formula & case & theory & remark & result \\
\hline
hydroxylated m-ZrO2(-111), bridging OH coverage 4.5 nm⁻² & reaction OH* + EtOH → OEt* + H2O (EtOH = ethanol), 1.33 nm² supercell, gas pressure 10 Pa & transition-state theory on r2SCAN+rVV10 & this method missed its lab check on sticking probabilities; an upper limit; no saddle was found & base-10 logarithm of the reactive sticking coefficient, 250 °C -0.1 \\
bare C54-TiSi2(001) slab & reaction [C6H5N]H* + Hf(NMe2)4 → [C6H5N]Hf(NMe2)3* + HNMe2 (Hf(NMe2)4 = tetrakis(dimethylamido)hafnium) at a full inhibitor layer of aniline (bound by aniline → C6H6N* + H*; 4.5 per nm²), less one molecule per cell,, 1.57 nm² supercell, gas pressure 10 Pa & transition-state theory on optB88-vdW//r2SCAN+rVV10 & not checked against measurements; other bonds change too; the slab has a lower form; with estimated vibrations & base-10 logarithm of the reactive sticking coefficient, 250 °C -18.8 \\
bare W(110) & reaction Mo(CO)6 → Mo(CO)5* + CO* at a full inhibitor layer of butanal (bound by butanal → C4H7O* + ½ H2; 4.0 per nm²), less one molecule per cell,, 1.48 nm² cell, gas at 10 Pa & transition-state theory on optB88-vdW//r2SCAN+rVV10 & not checked against measurements; an upper limit; with estimated vibrations & base-10 logarithm of the reactive sticking coefficient, 250 °C 0.0 \\
protonolysis reaction WCl5(g) + HI(g) → WCl4I(g) + HCl(g) & - & transition-state theory with Eckart tunneling on ωB97M-V//ωB97X-D3(BJ) & this method missed its lab check on rates; strong spin-orbit coupling is left out & log10 of the per-collision reaction probability at 100 °C in the high-pressure limit -7.2; log10 of the per-collision reaction probability at 200 °C in the high-pressure limit -6.5; log10 of the per-collision reaction probability at 300 °C in the high-pressure limit -6.0; log10 of the per-collision reaction probability at 400 °C in the high-pressure limit -5.6 \\
pristine (100) surface of TiN & reaction Mo(MeCp)(CO)2(NO) → O* + C8H7MoNO2* (Mo(MeCp)(CO)2(NO) = dicarbonyl(methylcyclopentadienyl)(nitrosyl)molybdenum) at a full inhibitor layer of acetic acid (bound by AcOH → C2H3O2* + ½ H2; 5.6 per nm²), less one molecule per cell,, 1.78 nm² supercell, gas pressure 10 Pa & transition-state theory on r2SCAN+rVV10 & not checked against measurements; with estimated vibrations & base-10 logarithm of the reactive sticking coefficient, 250 °C -0.1 \\
gas-phase abstraction Ru(EtCp)2 + H → Ru(cyclo[C(CH2CH2)CHCHCHCH])(EtCp) + H2 & - & transition-state theory with Eckart tunneling on ωB97M-V//ωB97X-D3(BJ) & not checked against measurements & log10 of the per-collision reaction probability at 100 °C in the high-pressure limit -7.1; log10 of the per-collision reaction probability at 200 °C in the high-pressure limit -6.1; log10 of the per-collision reaction probability at 300 °C in the high-pressure limit -5.4; log10 of the per-collision reaction probability at 400 °C in the high-pressure limit -4.9 \\
gas-phase protolysis Al(CH3CH(CH3)O)(CH3)2 + HCl → Al(CH3CH(CH3)O)(CH3)Cl + CH4 & - & transition-state theory with Eckart tunneling on ωB97M-V//ωB97X-D3(BJ) & this method missed its lab check on rates & log10 of the per-collision reaction probability at 100 °C in the high-pressure limit -6.3; log10 of the per-collision reaction probability at 200 °C in the high-pressure limit -6.0; log10 of the per-collision reaction probability at 300 °C in the high-pressure limit -5.7; log10 of the per-collision reaction probability at 400 °C in the high-pressure limit -5.6 \\
amorphous Ta2O5 with 4.7 OH per 100 Å² of surface & reaction [C4H9O3P]H* + Hf(NMe2)4 → [C4H9O3P]Hf(NMe2)3* + HNMe2 (Hf(NMe2)4 = tetrakis(dimethylamido)hafnium) at a full inhibitor layer of butylphosphonic acid (bound by BuPO3H2 + OH* → PC4H10O3* + H2O; 4.7 per nm²), less one molecule per cell,, 1.27 nm² supercell, gas pressure 10 Pa & transition-state theory on r2SCAN+rVV10 & not checked against measurements; one patch of a glass that a learned potential made; the reference layer relaxed to a lower form; the slab has a lower form; with estimated vibrations & base-10 logarithm of the reactive sticking coefficient, 250 °C -0.5 \\
homogeneous gas reaction in which TiBr4 and SiH2Cl2 swap ligands to yield TiBr3Cl and SiH2BrCl & - & transition-state theory with Eckart tunneling on ωB97M-V//ωB97X-D3(BJ) & not checked against measurements & log10 of the per-collision reaction probability at 100 °C in the high-pressure limit -20.0; log10 of the per-collision reaction probability at 200 °C in the high-pressure limit -16.9; log10 of the per-collision reaction probability at 300 °C in the high-pressure limit -14.8; log10 of the per-collision reaction probability at 400 °C in the high-pressure limit -13.3 \\
bare Mo(110) surface & reaction GaCl3 → Ga* + Cl* + Cl* + Cl* (in which further bonds part too), 1.12 nm² supercell, gas pressure 10 Pa & transition-state theory on optB88-vdW//r2SCAN+rVV10 & r2SCAN+rVV10 missed its lab check on sticking probabilities; a lower, reacted state exists; an upper limit; no saddle was found & base-10 logarithm of the reactive sticking coefficient, 250 °C 0.0 \\
PtCl2(CO)2 + SiH2Cl2 → Pt(SiH2Cl)Cl3(CO)2 (gas phase, oxidative addition) & - & transition-state theory with Eckart tunneling on ωB97M-V//ωB97X-D3(BJ) & this method missed its lab check on rates; part of the path wasn't followed, so the barrier may be higher; may be far slower at low pressure & log10 of the per-collision reaction probability at 100 °C in the high-pressure limit -32.2; log10 of the per-collision reaction probability at 200 °C in the high-pressure limit -26.6; log10 of the per-collision reaction probability at 300 °C in the high-pressure limit -22.9; log10 of the per-collision reaction probability at 400 °C in the high-pressure limit -20.3 \\
gas-phase protolysis Ir(EtCp)(cod) + CH3OH → Ir(CH3O)(cod) + EtCpH & EtCpH: 1-ethylcyclopentadiene, cod: 1,5-cyclooctadiene & transition-state theory with Eckart tunneling on ωB97M-V//ωB97X-D3(BJ) & this method missed its lab check on rates; in ωB97M-V at 300 °C it's limited by the products' separation, so only an upper bound; part of the path wasn't followed, so the barrier may be higher & log10 of the per-collision reaction probability at 100 °C in the high-pressure limit -26.1; log10 of the per-collision reaction probability at 200 °C in the high-pressure limit -20.2; log10 of the per-collision reaction probability at 300 °C in the high-pressure limit -16.7; log10 of the per-collision reaction probability at 400 °C in the high-pressure limit -14.8 \\
gas-phase addition pathway from VOCl3 + SiH4 to VH(SiH3O)Cl3 & - & transition-state theory with Eckart tunneling on ωB97M-V//ωB97X-D3(BJ) & not checked against measurements; may be far slower at low pressure & log10 of the per-collision reaction probability at 100 °C in the high-pressure limit -19.1; log10 of the per-collision reaction probability at 200 °C in the high-pressure limit -15.9; log10 of the per-collision reaction probability at 300 °C in the high-pressure limit -13.8; log10 of the per-collision reaction probability at 400 °C in the high-pressure limit -12.3 \\
the gas-phase ligand exchange TiI4 + Al(CH3)3 → Ti(CH3)I3 + Al(CH3)2I & - & transition-state theory with Eckart tunneling on ωB97M-V//ωB97X-D3(BJ) & not checked against measurements; one step's saddle wasn't found in DFT; overstated, as the saddle lies below the reactants & log10 of the per-collision reaction probability at 100 °C in the high-pressure limit -5.7; log10 of the per-collision reaction probability at 200 °C in the high-pressure limit -5.5; log10 of the per-collision reaction probability at 300 °C in the high-pressure limit -5.4; log10 of the per-collision reaction probability at 400 °C in the high-pressure limit -5.3 \\
gas-phase reaction Hf(MeCp)2(CH3)2 + Si(NH2)4 → Hf(NHSi(NH2)3)(MeCp)(CH3)2 + MeCpH & second reactant: a molecular model of an amino group; surface modeled: silicon nitride; MeCpH: 1-methylcyclopentadiene & transition-state theory with Eckart tunneling on ωB97M-V//ωB97X-D3(BJ) & not checked against measurements; another of the model's groups binds in the highest saddle, which may lie too low & log10 of the per-collision reaction probability at 100 °C in the high-pressure limit -19.7; log10 of the per-collision reaction probability at 200 °C in the high-pressure limit -17.1; log10 of the per-collision reaction probability at 300 °C in the high-pressure limit -15.4; log10 of the per-collision reaction probability at 400 °C in the high-pressure limit -14.1 \\
the gas-phase abstraction Ni(dmap)2 + H → Ni(CH3N(CH2)CH2CH(CH3)O)(dmap) + H2 & dmap: 1-dimethylamino-2-propoxide & transition-state theory with Eckart tunneling on ωB97M-V//ωB97X-D3(BJ) & not checked against measurements; spin-contaminated & log10 of the per-collision reaction probability at 100 °C in the high-pressure limit -6.0; log10 of the per-collision reaction probability at 200 °C in the high-pressure limit -5.3; log10 of the per-collision reaction probability at 300 °C in the high-pressure limit -4.7; log10 of the per-collision reaction probability at 400 °C in the high-pressure limit -4.3 \\